triclinic C<sub>5</sub>H<sub>9</sub>CuNO<sub>5</sub> in P-1, #2; r2SCAN+rVV10; electron density of states mass: 14 m_e; effective density of conduction states at 300 K: 1.4e+21 per cm³; distance to the next conduction band of its spin: 2.58 eV; hole density of states mass: 21 m_e; effective density of valence states at 300 K: 2.4e+21 per cm³; distance to the next valence band of its spin: 0.36 eV
MgPd8Al2 in Immm; DFT (r2SCAN); resistivity times mean free path along worst axis: 23.4 ×10⁻¹⁶ Ω m²
hexagonal CrP<sub>3</sub>O<sub>9</sub> in P-6c2, #188; r2SCAN+U; calculated band gap: 3.88 eV
tetragonal ZnAu<sub>2</sub>GeTe<sub>4</sub> in I-42m, #121; r2SCAN+rVV10; formation energy: -0.09 eV/atom
tetragonal TiNi<sub>5</sub>P in P4/mmm, #123; DFT (r2SCAN); formation energy: -0.48 eV/atom
LiSrVF6 in P312; r2SCAN+U shifted to the HSE06 gap; refractive index at long wavelengths: 1.45; electronic permittivity: 2.12; refractive index at 589 nm: 1.46; birefringence at long wavelengths: 0.005; birefringence at 589 nm: 0.005; Abbe number: 82
CsTlSnCl4 in I4mm; r2SCAN+rVV10; nearest neighbours (Sn–Cl): 2.61 Å; nearest neighbours (Tl–Cl): 2.90 Å; nearest neighbours (Cs–Cl): 3.32 Å
orthorhombic Hf<sub>4</sub>RhCu<sub>3</sub> in Pmmm, #47; DFT (r2SCAN); plasma frequency: 3.49 eV; rms Fermi velocity: 3.02 ×10⁵ m/s; resistivity times mean free path: 13.4 ×10⁻¹⁶ Ω m²; lowest plasma frequency: 2.27 eV; highest plasma frequency: 4.30 eV; resistivity times mean free path along best axis: 8.88 ×10⁻¹⁶ Ω m²
tetragonal NiIr<sub>2</sub>InB in P4/mmm, #123; DFT (r2SCAN); resistivity times mean free path along worst axis: 49.7 ×10⁻¹⁶ Ω m²
NiSbP in P21/c; DFT (r2SCAN); electrons per atom (filled shells, P 3p): 3.6; band centre from the Fermi level (filled shells, P 3p): -3.95 eV
Ca3Pd4Sn4 in I-43m; DFT (r2SCAN); field gradient Vzz (Ca): -4.11 ×10²¹ V/m²; field gradient's asymmetry (Ca): 0.00; quadrupole coupling size (Ca): 4.05 MHz; highest NQR line (Ca): 0.868 MHz; field gradient Vzz (Pd): -1.82 ×10²¹ V/m²; field gradient's asymmetry (Pd): 0.00
orthorhombic CuFeO(PO<sub>4</sub>) in Pnma, #62; r2SCAN+U; shear modulus: 59.9 GPa; Young's modulus: 159 GPa; Poisson ratio: 0.33; density: 4.41 g/cm³; hydrostatic bulk modulus: 146 GPa; universal anisotropy index: 0.58
tetragonal Cs in I4<sub>1</sub>/amd, #141; DFT (r2SCAN); electrons per atom (filled shells, Cs 5p): 6.0; band centre from the Fermi level (filled shells, Cs 5p): -11.39 eV
AgP3Se6 in C2; hybrid DFT (HSE06); calculated band gap: 1.43 eV
trigonal La<sub>3</sub>PSe<sub>2</sub> in P-3m1, #164; r2SCAN+rVV10; states at the Fermi level per eV per atom of its element (La 5d): 0.63; states at the Fermi level per eV per atom of its element (La 4f): 0.14; states at the Fermi level per eV per atom of its element (P 3p): 0.073; states at the Fermi level per eV per atom of its element (Se 4p): 0.059
tetragonal MgNiPd<sub>2</sub> in P4/mmm, #123; DFT (r2SCAN); unscreened plasma energy of free electrons: 3.30 eV; least unscreened plasma energy over polarisations: 3.22 eV; plasmonic quality −ε1/ε2 at 633 nm: 0.67; sunlight absorbed by an opaque piece: 33 %; daylight through a 10 nm film: 28 %; width of hyperbolic range: 0.00 eV
Cs2TaSeCl5 in I4mm; r2SCAN+rVV10; hole mass (in the ab plane): 2.2 m_e; hole mass (along c): 1.4 m_e
tetragonal MoNi<sub>6</sub>Au in P4/mmm, #123; DFT (r2SCAN); elastic constant (C11): 306 GPa; elastic constant (C12): 181 GPa; elastic constant (C13): 179 GPa; elastic constant (C33): 305 GPa; elastic constant (C44): 117 GPa; elastic constant (C66): 130 GPa
tetragonal Zr<sub>2</sub>Pt<sub>2</sub>Zn in P4/mbm, #127; DFT (r2SCAN); interband ε2 (3 eV): 17; interband ε2 (5 eV): 9.3
tetragonal BaIrInGe in P4/nmm, #129; DFT (r2SCAN); field gradient Vzz (Ba): -13.0 ×10²¹ V/m²; field gradient's asymmetry (Ba): 0.00; quadrupole coupling size (Ba): 74.2 MHz; highest NQR line (Ba): 37.1 MHz; field gradient Vzz (In): 1.31 ×10²¹ V/m²; field gradient's asymmetry (In): 0.00
Cs3HgH5 in I4/mcm; r2SCAN+SOC; valence spin splitting: 0.00 meV; valence spin splitting coefficient α: 0.00 eV Å; conduction spin splitting: 0.00 meV; conduction spin splitting coefficient α: 0.00 eV Å
monoclinic CsNaReS<sub>4</sub> in P2<sub>1</sub>/m, #11; r2SCAN+rVV10; magnetisation: 0.060 T; spin polarisation at Fermi level: 98 %
tetragonal Li<sub>2</sub>YAsO in P4/mmm, #123; DFT (r2SCAN); distance to the next valence band: 0.00 eV
Ca2CuAg in P4/mmm; DFT (r2SCAN); unscreened plasma energy of free electrons: 6.24 eV; least unscreened plasma energy over polarisations: 6.16 eV; lowest plasmon: 10.46 eV; plasmonic quality −ε1/ε2 at 633 nm: 0.88; sunlight absorbed by an opaque piece: 31 %; daylight through a 10 nm film: 50 %